{"compound": "Al4AsPSb2", "space_group": "Fmm2", "method": "PW91", "remark": "doubtful: it includes the strain energy of another functional's geometry", "total energy minus that of the Pm configuration in which 46% of pairs are unlike [meV atom⁻¹]": -0.957}
{"compound": "ordered InP0.375As0.625", "space_group": "Pm", "system": "Pm order with 50% unlike pairs", "method": "GFN1-xTB (tight binding)", "total energy minus that of the Pm configuration in which 46% of pairs are unlike [meV atom⁻¹]": -1.358}
{"compound": "ordered Mg0.375Zn0.625O", "space_group": "Pm", "system": "Pm order with 42% unlike pairs", "method": "LDA", "total energy minus that of the Pm configuration in which 46% of pairs are unlike [meV atom⁻¹]": 0.667}
{"compound": "CaCd2ZnO4", "space_group": "P1", "method": "LDA+U", "remark": "doubtful: it includes the strain energy of another functional's geometry", "total energy minus that of the Pm configuration in which 46% of pairs are unlike [meV atom⁻¹]": 2.551}
{"compound": "Mg4SSeTe2", "space_group": "P1", "method": "PBEsol", "total energy minus that of the Pm configuration in which 46% of pairs are unlike [meV atom⁻¹]": -8.575}
{"compound": "Hg4SeTe2S", "space_group": "P1", "method": "PBEsol", "total energy minus that of the Pm configuration in which 46% of pairs are unlike [meV atom⁻¹]": 4.700}
{"compound": "Cd4AsPCl2", "space_group": "P1", "method": "PBE+D3(BJ)", "remark": "doubtful: it includes the strain energy of another functional's geometry", "total energy minus that of the Pm configuration in which 46% of pairs are unlike [meV atom⁻¹]": -43.44}